First-principles data

| formula | space group | system | theory | remark | result |
|---|---|---|---|---|---|
| Si(100)-(2×1), with one H on each dimer atom | - | band of the C-H stretch of CH2 bonded to C and N (the lower in wavenumber of 2 such; one mode per cell) at the reacting site after the step Si-H* + Hf(NEtMe)4 → Si-NEtMe* + HfH(NEtMe)3, 1.2 nm² cell | rev-vdW-DF2 | not checked against measurements; the product may have lower forms | integrated IR absorption intensity per cell, polarised along the surface normal 0.3 km/mol |
| clean InN(0001) 2x2, In adatom model | - | reaction CH4(g) → CH3* + H* (dissociative adsorption; CH3 goes to the In rest atom and H to the In adatom) at an adatom and the nearest rest atom (bare In and bare In), A = 1.30 nm² per surface cell | HSE06-D3(BJ)//r2SCAN+rVV10 | r2SCAN+rVV10 missed its lab check on barriers; its electronic state is in doubt; the path was followed in a higher electronic state; the surface has already gained unpaired spins | Ea from the adsorbed state 1.81 eV; effective energy barrier (largest climb from any state to any later state on the path) 1.81 eV |
| Si₂N₂O | Cmc2₁ | Co replacing Si, charge -2, spin 3/2, about C1 symmetry, nucleus: Co with 1 O at 1.87 Å and 3 N at 1.95 to 1.96 Å, part of the defect and with the most spin | r2SCAN on HSE06 geometries | transition-metal guests' couplings missed their lab check; the orbital term is left out, and may be large; in a test radical the isotropic part was over 25% off the all-electron value | A_iso(⁵⁹Co) -111 MHz; ⁵⁹Co anisotropic HFCC T (A∥ = a_iso + 2T) 22.8 MHz |
| β-Ga₂O₃ | - | W replacing Ga, charge +1, spin 1, on the Ga site with 6 O at a mean 2.00 Å, about C1 symmetry, nucleus: Ga with 6 O at 1.91 to 2.13 Å, 3.13 Å from the atom with the most spin | HSE | - | CQ(⁶⁹Ga) 9.55 MHz; electric field gradient asymmetry parameter 0.41; spin-up minus spin-down electron count in the atom's Voronoi cell 0.012 electrons; net s-electron spin within the atom's projector augmented-wave sphere 0.010 electrons; local p-channel spin population (PAW-sphere projection) 0.004 electrons; d-projected spin magnetization within the atom's PAW sphere 0.001 electrons |